First-principles data

crystal & symmetry & system & method & remark & result \\
\hline
indium orthoniobate & P2/c & Na incorporated on the In sublattice, 1 in every 4 substituted & hybrid DFT (HSE06) & doubtful: it includes the strain energy of another functional's geometry & substitutional energy 5.05 eV \\
Ag$_8$As (100) & I4/mmm & 8.7 Å slab & r2SCAN+SOC & - & density of electronic states g(E) within roughly 0.2 eV on either side of the Fermi level 0.337 states/eV per atom \\
nickel(II) tungstate & P2/c & Fe incorporated on the W sublattice, 1 in every 4 substituted & DFT (r2SCAN) & not the ground state & substitutional energy 6.08 eV \\
Mg6AuBi2 & P-62m & - & rMS-RPBEl & - & density of electronic states g(E) within roughly 0.4 eV on either side of the Fermi level 0.266 states/eV per atom \\